DFT results

Calculations on gaseous GaMe(NMe2) (name: (dimethylamido)(methyl)gallium) with B2GP-PLYP-D3(BJ)//ωB97X-D3(BJ) (remark: not checked against measurements) yield a vertical ionization energy of 7.24 eV, an adiabatic ionization energy of 6.04 eV, a vertical electron affinity of 0.74 eV, an adiabatic electron affinity of 1.20 eV and an anion vertical detachment energy of 1.52 eV.
With HSE, we obtain for Cu at an interstitial site in cubic SrTiO₃ a distance from the Cu atom to its nearest neighbour, O (charge +3) of 1.80 Å, a distance from the Cu atom to its nearest neighbour, O (charge +2) of 1.90 Å and a distance from the Cu atom to its nearest neighbour, O (charge +1) of 1.91 Å.